Calculated properties

Sr8MgV3O16 (space group C2/m), (001) face, on: anion
functional: r2SCAN+U
H adsorption energy at an anion site: -1.05 eV

Ca5V3O13 (space group P-1), (001) face
functional: r2SCAN+U
H adsorption energy at an anion site: 0.29 eV

Ba6MnNb4O18 (space group R-3m), (0001) face, on: anion
functional: r2SCAN
H adsorption energy at an anion site: -1.14 eV

Ca7MnTaW7O32 (space group P1), (001) surface, on: anion
functional: r2SCAN+U+rVV10
H adsorption energy at an anion site: -1.83 eV